DFT results

* Al4N3P (space group P-6m2, No. 187): r²SCAN+rVV10 conduction-band effective mass 0.13 m0